Calculated properties

| Compound | Space group | Functional | Remark | Electron band mass [m_0] |
|---|---|---|---|---|
| orthorhombic Ga₄S₄TeSe | Imm2, #44 | r2SCAN meta-GGA | - | 0.45 |
| Mg4InNbO8 | F-43m | DFT (PBEsol) | - | 0.35 |
| orthorhombic MgZn₃TeS₂Se | Amm2, #38 | AK13 | - | 0.26 |
| tetragonal Ag₄TiSe₄ | I4̄2m, #121 | r2SCAN meta-GGA | doubtful | 1.67 |